Within PBEsol ΔSCF on r2SCAN geometries, a pair made of a H interstitial and substitutional Hf on the La site in A-lanthanum sesquioxide (charge 0, on the O site with 4 La at 2.37 to 2.45 Å, atom: O with 4 La at 2.31 to 2.59 Å and 3 O at 2.86 to 2.87 Å, part of the defect) (remark: such values missed their lab check) is found to have a ΔEB(O 1s) relative to the perfect-crystal O site average of -0.16 eV. an added Hf atom in a-Si₃N₄ (averaged over the lowest-energy site in each cell) was studied in r2SCAN (remark: not checked against measurements; a learned potential made the glass; the guest binds to a flaw of the glass in some cells), where its (4+/2+) level relative to the valence band maximum equals 0.69 eV and its (2+/0) level relative to the valence band maximum equals 1.12 eV. Within transition-state theory on HSE06-D3(BJ)//r2SCAN+rVV10 with a CCSD(T) cluster correction, the reaction O-H* + O-SiH2(NEt2)* → (O)2SiH2* + HNEt2 (later ligand exchange; following O-H* + SiH2(NEt2)2 → O-SiH2(NEt2)* + HNEt2; the grafted Si is bonded to one O of the surface) on Si(100)-(2×1) with one Si–OH and one Si–H on every dimer (same-side OH ordering along the row) (cell area 1.18 nm²) (remark: r2SCAN+rVV10 missed its lab check on barriers; may be largely strain) is found to have a log10 of the first-order rate constant for barrier crossing in 1/s at 100 °C of 0.4, a log10 of the first-order rate constant for barrier crossing in 1/s at 200 °C of 3.0, a log10 of the first-order rate constant for barrier crossing in 1/s at 300 °C of 4.6 and a log10 of the first-order rate constant for barrier crossing in 1/s at 400 °C of 5.8. Within r2SCAN, an O atom (bonded to 1 Ga and 2 Zn; 2.80 Å from the defect) at an O vacancy with one H 2.2 Å away (charge -1; as H on metal; the missing O was bonded to 2 Ga and 1 Zn; the metals nearest to the vacant site are Ga at 1.6 Å, Zn at 1.7 Å, Ga at 2.7 Å, Zn at 3.1 Å and Zn at 3.2 Å) in amorphous In-Ga-Zn oxide (In:Ga:Zn = 1:1:2) (remark: not checked against measurements; a learned potential made the glass; metals trap two of the electrons, and in HSE06 such forms are almost never as stable as charge +1; includes a lasting rearrangement of the glass; without the cell's charged background, about 0.2 eV higher per unit of positive charge; with the core hole its sign may differ) is found to have an initial-state O 1s core-level shift (CLS) from the mean O binding energy in the defect-free film of -0.25 eV and a ΔEB(O 1s, initial state) with respect to the same site in the defect-free cell of -0.10 eV. Within r2SCAN, a Ga atom (bonded to 5 O; 3.05 Å from the defect) at an O vacancy holding two H (charge +2; as one H on metal and a hydroxyl; the missing O was bonded to 3 Ga; nearest metals Ga at 1.9 Å, Ga at 2.0 Å, Ga at 2.4 Å, In at 3.3 Å and Ga at 3.3 Å) in amorphous In-Ga oxide (In:Ga = 1:1) (remark: not checked against measurements; a learned potential made the glass; without the cell's charged background, about 0.2 eV higher per unit of positive charge; with the core hole its sign may differ) is found to have an initial-state Ga 1s core-level shift (CLS) from the mean Ga binding energy in the defect-free film of -0.02 eV and a ΔEB(Ga 1s, initial state) with respect to the same site in the defect-free cell of 0.08 eV. Within RPBE ΔSCF on r2SCAN+rVV10 geometries, a Cl atom (bonded to W, and to Ni of the surface; one of 2 alike) of intact adsorbed WCl5 on clean NiSi(010) surface (indexed in Pnma with b as the shortest axis) (adsorbed at a surface density of 0.89 × 10¹⁴ per cm²) (remark: its lab check passed, but had no case like this; the thin slab distorts; the surface is metastable, as it has a lower form; at best metastable, as a reacted form is lower) is found to have a Cl 2p3/2 binding energy (referenced to the Fermi level, calibrated to one measured line) of 198.27 eV. Within HSE06, a pair made of a Na interstitial and substitutional Ge on the Si site in α-quartz silicon(IV) oxide (charge 0, spin 1/2, about C1 symmetry, nucleus: O with 1 Si at 1.60 Å, 1 Ge at 1.91 Å and 1 Na at 2.41 Å, 1.91 Å from the atom with the most spin) (remark: this charge is never the stable one) is found to have a net p-electron spin within the atom's projector augmented-wave sphere of 0.137 electrons. a single zirconium adatom at a close-packed step of Mo(110) was studied in r2SCAN+rVV10 (remark: the slab's magnetism may be an artefact), where its d(Mo)_min at the bottom of the step equals 2.70 Å, its Bader charge at the foot of the step equals 0.91 e and its size of the Hirshfeld local spin moment at the step foot equals 0.01 μ_B. Interstitial N next to interstitial N in 4H-SiC (P63mc) (in its lowest form at each charge) was studied in HSE06 (remark: not checked against measurements), where its change in defect formation energy at -1.5% volumetric strain under hydrostatic deformation, charge state -2, Fermi level at the VBM equals 419 meV, its change in defect formation energy at +1.5% volumetric strain under hydrostatic deformation, charge state -2, Fermi level at the VBM equals -408 meV, its strain-induced shift in formation energy under -2% in-plane biaxial strain on (001), q = -2, EF = E_VBM equals 739 meV, its strain-induced shift in formation energy under +2% in-plane biaxial strain on (001), q = -2, EF = E_VBM equals -1081 meV, its change in defect formation energy at -1% strain under uniaxial stress along [100] for charge state -2, most favorable orientation, Fermi level at the VBM equals -36 meV and its change in defect formation energy at +1% strain under uniaxial stress along [100] for charge state -2, most favorable orientation, Fermi level at the VBM equals -286 meV. Within r2SCAN + Landauer transport, W substituting for Ru at the Σ5 (210)[001] symmetric tilt grain boundary in CsCl-type RuAl (0.84 solute atoms per nm²) (remark: this method missed its lab check on pure metals' clean boundaries; may not be converged) is found to have a ΔγGB (specific resistance change from the clean GB) of 0.24 fΩ m², a resistance–area product (RA) of 2.05 fΩ m², a mean electron reflectivity of 73.2 % and an areal Landauer conductance of 0.3578 ×10¹⁵ S/m². The reaction Si-CH3 + HBr → Si-Br + CH4 of one molecule with one Si-CH3 bond in amorphous carbon-doped silicon oxide (SiCOH) with a methyl/Si molar ratio of one third (represented by Si₃₀C₁₀O₅₅H₃₀) (scission of one 1.84 Å bond chosen for its low-energy product, with 3 O and 1 C around the attacked silicon and 3 H and 1 Si around the leaving carbon, whose other bonds lie 111°, 111° and 111° from it) was studied in transition-state theory on r2SCAN+rVV10 (remark: not checked against measurements; the glass is a bond-switching model; no tunnelling or back reaction), where its decadic logarithm of the kinetic prefactor in s⁻¹ with the zero-point vibrational term at 900 °C equals 11.6. The recoil ejection of Cl from the surface of Cl/Al(100) at a coverage of 0.8 atoms/nm² (primary knock-on atom Cl in the topmost position, 2 Cl–Al bonds to the slab, directed along the normal toward vacuum, 1.27 nm² cell, 0 K) was studied in RPBE on r2SCAN geometries (remark: the same calculation in r2SCAN missed its lab check on differences between elements' cohesive energies), where its unrelaxed removal energy of neutral Cl (all atoms fixed) equals 3.10 eV.